| compound | case | method | remark | result |
|---|---|---|---|---|
| the gas-phase dissociation CoCp(CO)(NH3) → Co(CO)(NH3) + Cp | - | ωB97M-V//ωB97X-D3(BJ) | not checked against measurements; the double hybrid and the other functionals disagree; a ground state's spin is unsure | bond strength (BDE, 0 K) 2.84 eV |
| the reactant complex of the gas-phase addition WOCl4 + CH3OH → W(CH3O)(OH)Cl4 | singlet | PW6B95-D3(BJ)//ωB97X-D3(BJ) | not checked against measurements | 298 K enthalpy referenced to the isolated reactants -69.3 kJ/mol |
| dissociation of adsorbed C2H4 into adsorbed CH2CH and an adsorbed H atom on Ni-terminated δ-Ni2Si(100) (axes b < a < c) | - | rev-vdW-DF2 | not checked against measurements | surface reaction energy ΔE, each adsorbate in its own cell 0.50 eV |
| a-SiO2 surface with OH coverage of 4.1 nm⁻² | etch step (*O)Si(OH)3 + HCOOH(g) → *OH + Si(OCHO)(OH)3(g) (HCOOH breaking the last Si-O back bond; once the site has reacted with 2 H2O), initial coordination shell of the reacting Si: 4 O at 1.61, 1.61, 1.63 and 1.65 Å, scissile bond 1.63 Å, supercell area 1.45 nm² | rev-vdW-DF2//r2SCAN+rVV10 | r2SCAN+rVV10 missed its lab check on barriers; a higher saddle may lie on the way; one patch of a glass that a learned potential made; one site of one small amorphous model; the surface is metastable, as it has a lower form | activation barrier relative to the adsorbed reactants 1.73 eV; ΔE_TS vs. isolated reactants 0.84 eV; backward barrier from the surface-bound products 1.24 eV; max(E_later − E_earlier) over all pairs of states on the reaction pathway, desorption included 1.73 eV |